Calculated properties

[DFT (r2SCAN)] Na8Li(CN2)3(N3)3 [No. 160], (11-20) face: surface energy γ = 0.67 J m⁻²
[hybrid DFT (HSE06)] RbNaAl2(CN2)4 [No. 18]: computed Eg = 4.54 eV
[DFT (r2SCAN)] La3In2Ga3O12 [Ia-3d], (211) surface (remark: may be polar): surface energy γ = 1.51 J m⁻²
[DFT (r2SCAN)] IrPtSb3 [No. 148]: modulus of elasticity in shear = 47 GPa, Young's modulus E = 124 GPa
[DFT (r2SCAN)] Al2TeO6 [No. 136], temperature: 300: lattice thermal conductivity κL in the c direction at 300 K from the phonon BTE with the r2SCAN functional = 36.02 W m⁻¹ K⁻¹
[hybrid DFT (HSE06)] CuZn2Au3Si2Te8 [No. 81]: net spin moment = 0.00 μ_B/atom
[DFT (r2SCAN)] SiO2 [No. 6]: dh = 0.9 pC/N, largest shear component of the piezoelectric tensor dij = 4.2 pC/N, maximum thickness-shear electromechanical coupling coefficient k² = 1.1 %
[hybrid DFT (HSE06)] galena (PbS) [Fm-3m]: computed minimum vertical gap between the valence and conduction bands = 0.84 eV; vs expt.: smallest direct gap = 0.41 eV (rocksalt, 300 K)
[DFT (r2SCAN)] CaBeGe [No. 194]: dω/dP of the highest-frequency Γ-point mode = 10.83 cm⁻¹ per GPa, Gruneisen parameter of the highest-frequency Gamma-point phonon = 1.45, pressure coefficient of the highest-frequency Raman mode = 10.16 cm⁻¹ per GPa, minimum Grüneisen parameter of zone-center modes above 50 cm⁻¹ = 0.45, bulk modulus under hydrostatic pressure = 62 GPa, maximum phonon frequency ω_max at the Gamma point (no NAC) = 463 cm-1
[DFT (r2SCAN)] Sr2La3Nb3O14 [No. 5]: enthalpy of formation = -3.38 eV per atom
[r²SCAN+rVV10] InGaSe3 [No. 9]: enthalpy of formation = -0.68 eV per atom
[r²SCAN+rVV10] LaY3Rh3PtSbTe3 [No. 38]: mass density = 8.28 g/cm^3, cohesive energy = 5.51 eV per atom